Calculated properties

Ge₆Si₅C in P3m1 (P = 5 GPa) was studied in GFN1-xTB (tight binding), where its electronic density of states near the Fermi level (within about 0.4 eV) equals 0.093 states/eV per atom.
Pb2ZrSiO6 in Amm2 was studied in MACE-MPA-0 (machine-learned potential) (remark: without LO-TO splitting), where its maximum zone-center phonon frequency (no LO-TO splitting) equals 857 cm-1.
Zr₂TiSiO₈ in Cmmm was studied in rigid-ion Morse (force field), where its bulk modulus B equals 266 GPa.
HfSnSi₂O₈ in P2 (biaxially strained by +2% in the (010) plane) was studied in r2SCAN meta-GGA, where its calculated energy gap equals 4.18 eV.
Within DFT (PBE), Ge₂BiSbTeSe₄ in Cm (biaxially strained by -2.4% in the (100) plane) is found to have a unit-cell parameter a of 13.42 Å, a b lattice parameter of 5.713 Å, a unit cell dimension c of 9.173 Å, a density of 5.934 g cm⁻³, an avg. NN distance rNN of 2.668 Å and a d_min(Ge–first shell) of 2.552 Å.
the Rh-Cd compound RhCd₂ in P4/mmm (biaxially strained by +0.8% in the (001) plane) was studied in WC, where its lowest Γ-point phonon frequency excluding acoustic modes (imaginary reported as negative) equals 78.61 cm-1.
Pb₃SnSTe₃ in P4/mmm was studied in SevenNet-l3i5 (machine-learned potential), where its E_form equals -0.39 eV/atom.
Within rSCAN, CdPb2Te3 in P-3m1 is found to have a directionally averaged hole effective mass (harmonic mean) of 0.445 m_e.